Calculated properties

compound  space group  system  theory  remark  WF [eV]
hexagonal Ru₂IrCo  P6̄m2, No. 187  (112̄0)-oriented surface, 4.0 Å slab  HSEsol  -  4.8
tetragonal TiPt  P4/mmm, No. 123  (110)-oriented surface, 13.8 Å slab  DFT-r2SCAN  -  4.3
trigonal Y₂ZrRh₃  P3̄m1, No. 164  (101̄0)-oriented surface, 12.2 Å slab  DFT-r2SCAN  -  2.9
tetragonal VNi  P4/mmm, No. 123  (110)-oriented surface, 10.6 Å slab  DFT-r2SCAN  -  4.3
La6P5S  C2/m  (010) surface, 12.6 Å film  r2SCAN+D4  -  2.9
monoclinic Pd₃Zn₂O₈  C2/m, No. 12  (110)-oriented surface, 10.0 Å slab  DFT-PBEsol  -  6.4
tetragonal VGa₃  I4/mmm, No. 139  (100)-oriented surface, 5.5 Å slab  WC  doubtful: the cell may not be fully relaxed  4.5
tetragonal LaCu₂P₂  P4/nmm, No. 129  (100)-oriented surface, 4.2 Å slab  DFT-r2SCAN  -  4.1
rhombohedral CoPd₃  R3̄m, No. 166  (112̄0)-oriented surface, 4.0 Å slab  DFT-r2SCAN  -  4.5
monoclinic PtSe₄  P2₁/c, No. 14  nanosheet, layer count 2  r2SCAN+D3(BJ)  -  5.0
TaWS2Se2  Cm  sheet, 2 layers  DFT (LDA)  doubtful  6.0
La2AlSi  Amm2  (010) surface, 4.5 Å film  DFT-r2SCAN  -  2.9
tetragonal MgTaRh₂  P4/mmm, No. 123  (110)-oriented surface, 8.6 Å slab  rev-vdW-DF2  -  4.6
La₃Ni₃Ge₂  -  (001)-oriented film, thickness: approx. 8 Å, indexing: ordered cell, substitution: Sc for outermost La  DFT-r2SCAN  -  4.3
cubic MnSb₂  Pa3̄, No. 205  (001)-oriented surface, 9.7 Å slab  DFT-PBEsol  -  4.4
orthorhombic Sc₃Mn₂PdGe₃  Amm2, No. 38  (010)-oriented surface, 16.9 Å slab  DFT-PBEsol  not the ground state  3.5
HfAuN  -  (010)-oriented film, thickness: approx. 10 Å, indexing: ordered cell, substitution: Cu for outermost Au  optB88-vdW  doubtful  3.8
hexagonal Y₂Pd₆Sb₃  P6̄2m, No. 189  (101̄0)-oriented surface, 6.6 Å slab  DFT-HSE06  -  4.2
Ru4CuAl5  -  (110) film, about 9 Å thick ({310} on the underlying cubic axes), with Ir for the outermost Ru  HSE12s  -  4.5
Sc2Au4ZnGa  R-3m  (11-20) surface, 11.5 Å film  HISS  -  4.3
rhombohedral Ti₃Mo₃Al₂  R32, No. 155  (101̄0)-oriented surface, 10.2 Å slab  HISS  -  3.9
LaRu  P63/mmc  (11-20) surface, 4.9 Å film  HISS  -  2.1
monoclinic TiV₆Mn₂  C2/m, No. 12  (100)-oriented surface, 8.8 Å slab  r2SCAN+rVV10  -  4.2
monoclinic HfTaSe₂Te₂  Cm, No. 8  nanosheet, 1L  DFT-r2SCAN  doubtful  4.5